Computed values

Calculations on InS2Tl-III (P63/mmc) with AMSET without the carriers' screening of phonons (r2SCAN's bands fitted to HSE06's, with spin-orbit coupling) yield a ratio of POP to total scattering rate for electrons in the pristine crystal at T = 900 K of 99 %, an n-type power factor anisotropy at 900 K (AMSET, best-axis peak over worst-axis value at the same doping) of 4.0, a peak n-type thermoelectric power factor S²σ at 900 K along the most favorable axis, from AMSET of 10.0 μW/(cm K²), an electron conductivity σn at 900 K (10¹⁹ electrons/cm³, AMSET) of 28 S/cm and an electron drift mobility μ computed using AMSET at a carrier density of 10¹⁹ cm⁻³ and 900 K of 17 cm² V⁻¹ s⁻¹. With HSE06, we obtain for Bi3GaO6 (Cmc21) (remark: without LO-TO splitting) a highest optical phonon frequency at Γ of 648 cm^-1. With G0W0@r2SCAN, we obtain for InSbS3 (Pnma) an electron energy at the onset of rapid impact ionization from G0W0 of 5.62 eV, a theoretical G₀W₀ QP energy gap taken as input to the ionization rates of 2.18 eV, an onset energy of fast impact ionization for holes (G0W0) of 4.0 eV and an electron lifetime τ(Ec + 15 eV) from G_0W_0 of 0.55 fs. With phonons alone in r2SCAN, at 300 K, we obtain for Zr6ON2 (P-31m) (spin-orbit: if heavy) a ρph(300 K) from r2SCAN with any SOC correction of 138.92 uOhm cm and an electron mean free path λ at 300 K (r2SCAN, with any SOC correction) of 1.7 nm. Calculations on cobalt pentlandite (Co9S8) with r2SCAN (remark: the magnetic order is undecided) yield a net magnetization of 0.00 Bohr magnetons per atom. With r2SCAN, we obtain for AuBaMg11 (C2/m) a density of 3.18 g cm⁻³, a signed distance to the hull of all other phases (positive above) of 31 meV per atom, a crystal binding energy relative to isolated atoms of 2.02 eV atom⁻¹ and a density of states at the Fermi level of 0.45 per eV per atom. Calculations on NbTe3 (Cmcm) with r2SCAN+rVV10 yield an enthalpy of formation of -0.43 eV atom⁻¹. Calculations on chalcopyrite BeGeP2 with r2SCAN yield a G-modulus of 71 GPa and a Young's modulus (Y) of 169 GPa. With r2SCAN, Reuss's bound at 300 K, we obtain for clinoenstatite-type GeMgO3 a bulk modulus (Reuss bound) at 300 K calculated with r²SCAN of 116.1 GPa. When it is measured, the bulk modulus is 131 GPa (high-clinoenstatite, elastic wave velocity). Calculations on ordered Mg0.5Cd0.5S (P-4m2) with HSE06 yield a theoretical smallest direct gap of 3.15 eV, a theoretical electronic band gap Eg with SOC included of 3.12 eV, a density of 3.47 g cm⁻³ and a signed distance to the hull of all other phases (positive above) of 13 meV per atom. With r2SCAN, we obtain for Pd2Si2Sr (I4/mmm) an enthalpy of formation of -0.76 eV atom⁻¹. With r2SCAN, we obtain for GeNiZr4 (P4/mcc) a net magnetization of 0.05 Bohr magnetons per atom. With r2SCAN, we obtain for Cu3Li2 (101) (P-1) a γ_surf of 0.89 J/m². With r2SCAN, we obtain for Co5MgTi4 (R-3m) a cell volume per atom of 13.3 Å3/atom. Calculations on In2O7V2 (Fd-3m) with r2SCAN+U yield a net magnetization of 0.18 Bohr magnetons per atom. Calculations on GeK2O15Si6 (P-1) (temperature: 300) with r2SCAN yield a κL,c(300 K) from DFT (r2SCAN) + phonon BTE of 2.10 W/(m K).